Task: estimate the r2SCAN+U result for monoclinic CuWO₄ in P2₁/c.
Answer: mean Bader charge (Cu) 1.33 e, mean Bader charge (W) 3.22 e and mean Bader charge (O) -1.14 e

Q: What does r2SCAN+rVV10 give for monoclinic Rb₂SnAsH in P2₁/m?
A: The mean Bader charge (Rb) is 0.75 e, the mean Bader charge (Sn) is 0.24 e, the mean Bader charge (As) is -1.20 e and the mean Bader charge (H) is -0.53 e.

Task: estimate the r2SCAN meta-GGA result for tetragonal Fe₂RhPd in P4/mmm.
Answer: mean Bader charge (Fe) 0.65 e, mean Bader charge (Rh) -0.63 e and mean Bader charge (Pd) -0.67 e

Task: estimate the r2SCAN+rVV10 result for triclinic C₈H₁₄AgNO₅S in P-1.
Answer: mean Bader charge (Ag) 0.65 e, mean Bader charge (C) 0.01 e, mean Bader charge (O) -1.33 e, mean Bader charge (N) -1.22 e, mean Bader charge (H) 0.27 e and mean Bader charge (S) 3.39 e

Q: What does r2SCAN meta-GGA give for tetragonal HfMoAg in P4/nmm?
A: The mean Bader charge (Hf) is 1.30 e, the mean Bader charge (Mo) is -0.60 e and the mean Bader charge (Ag) is -0.70 e.

Q: What does r2SCAN meta-GGA give for monoclinic AgNb₃O₈ in Cm?
A: The mean Bader charge (Ag) is 0.72 e, the mean Bader charge (Nb) is 2.85 e and the mean Bader charge (O) is -1.16 e.

Q: What does r2SCAN meta-GGA give for Ba2PtGaO6 in R-3m?
A: The mean Bader charge (Ba) is 1.62 e, the mean Bader charge (Pt) is 1.73 e, the mean Bader charge (Ga) is 1.98 e and the mean Bader charge (O) is -1.16 e.

Task: estimate the r2SCAN meta-GGA result for orthorhombic WRu₃ in Imm2.
Answer: mean Bader charge (W) 0.74 e and mean Bader charge (Ru) -0.25 e

Task: estimate the r2SCAN meta-GGA result for YMgZr2N in P4/mmm.
Answer: mean Bader charge (Y) 1.27 e, mean Bader charge (Mg) 1.12 e, mean Bader charge (Zr) -0.13 e and mean Bader charge (N) -2.14 e

Task: estimate the r2SCAN meta-GGA result for monoclinic Y₄GeAs₂S in P2/m.
Answer: mean Bader charge (Y) 1.80 e, mean Bader charge (Ge) -1.97 e, mean Bader charge (As) -1.84 e and mean Bader charge (S) -1.53 e

Task: estimate the r2SCAN+rVV10 result for triclinic CsAuI₆ in P-1.
Answer: mean Bader charge (Cs) 0.83 e, mean Bader charge (Au) 0.12 e and mean Bader charge (I) -0.16 e

Task: estimate the r2SCAN meta-GGA result for Zr2Pt3Au3 in R32.
Answer: mean Bader charge (Zr) 1.90 e, mean Bader charge (Pt) -0.80 e and mean Bader charge (Au) -0.47 e